With r²SCAN, we obtain for Ca3Sc2Se6O18 [#167] a distance to the next valence band of 0.00 eV. With r²SCAN+U+rVV10 shifted to the HSE06 gap, we obtain for TlMgTiCl6 [Cc] a theoretical onset above band gap of 0.18 eV, an onset of direct absorption at 10 per μm of 4.67 eV, a direct absorption at 589 nm of 0.00 per μm and an efficiency of an ideal solar cell 0.5 μm thick by direct absorption of 2.4 %. With r²SCAN+rVV10, we obtain for the 121Sb Mössbauer spectrum of Cs2Rb2CdSb2 [R-3m] an isomer shift against InSb (Sb) of 0.47 mm/s, a quadrupole coupling (Sb) of -6.98 mm/s, a field gradient Vzz (Sb) of 15.9 ×10²¹ V/m² and a field gradient's asymmetry (Sb) of 0.00. Calculations on NaRbS [#129] with r²SCAN+rVV10 yield a mean electron effective mass of 0.31 electron masses. With r²SCAN, we obtain for Al5InBa5 [#187] a resistivity times mean free path along worst axis of 41.6 ×10⁻¹⁶ Ω m² and a spin polarisation of current of -1 %. With r²SCAN, we obtain for EuNiSbH [P3m1] a sizes of spin moments (with spin-orbit coupling, Eu) of 6.52 μB. Calculations on AlNbTa6 [#65] with r²SCAN yield a width of hyperbolic range of 0.00 eV and a mean interband ε2 from 800 to 2500 nm of 59. Calculations on ZrPdTe2 [#156] with r²SCAN+rVV10 yield an electron density of states mass of 3.8 m_e, an effective density of conduction states at 300 K of 1.9e+20 per cm³, a distance to the next conduction band of 1.06 eV, a hole mass of 0.35 m_e, a hole density of states mass of 0.39 m_e and an effective density of valence states at 300 K of 6e+18 per cm³. With r²SCAN, we obtain for Cr2MoW [#123] a nearest neighbours (Mo–Cr) of 2.61 Å and a nearest neighbours (W–Cr) of 2.61 Å. With r²SCAN+rVV10 shifted to the HSE06 gap, we obtain for Sr6SbAs2P [#14] a refractive index at long wavelengths of 2.68, an electronic permittivity of 7.21, a refractive index at 589 nm of 3.61, a birefringence at long wavelengths of 0.071, a birefringence at 589 nm of 0.445 and an onset of direct absorption at 1 per μm of 1.61 eV. Calculations on RbHBrCl [#8] with r²SCAN+rVV10 shifted to the HSE06 gap yield an onset of direct absorption at 1 per μm of 5.92 eV, a theoretical onset above band gap of 0.04 eV, an onset of direct absorption at 10 per μm of 6.76 eV, a direct absorption at 589 nm of 0.00 per μm and an efficiency of an ideal solar cell 0.5 μm thick by direct absorption of 0.0 %. Calculations on Ir2MnZr3 [#123] with r²SCAN yield a log moment slope with log volume of 1.20 and a hydrostatic bulk modulus of 145 GPa. With r²SCAN+rVV10, we obtain for ZnInAlTe4 [I-4] an elastic constant (C11) of 50.2 GPa, an elastic constant (C12) of 22.4 GPa, an elastic constant (C13) of 27.5 GPa, an elastic constant (C33) of 49.4 GPa, an elastic constant (C44) of 27.8 GPa and an elastic constant (C66) of 24.5 GPa. With r²SCAN+U, we obtain for Sn3MnLi2O8 [#166] a quadrupole coupling size (Mn) of 23.6 MHz, a highest NQR line (Mn) of 7.09 MHz, a field gradient Vzz (Sn) of 10.5 ×10²¹ V/m² and a field gradient's asymmetry (Sn) of 0.35. With r²SCAN, we obtain for GaIn3Zn4La2 [#115] a colour CIELAB (L*) of 80, a colour CIELAB (a*) of 2, a colour CIELAB (b*) of 0.00 and a colour CIELAB (C*) of 2. With r²SCAN, we obtain for HfBaF6 [#166] a quadrupole coupling size (Hf) of 1198 MHz, a highest NQR line (Hf) of 257 MHz, a field gradient Vzz (F) of -3.06 ×10²¹ V/m² and a field gradient's asymmetry (F) of 0.81.